Computed values

We ran DFT (r2SCAN) on In9Sn2Bi (P4/mmm) and found that its DOS within ~0.4 eV of E_F is 0.486 states/eV per atom.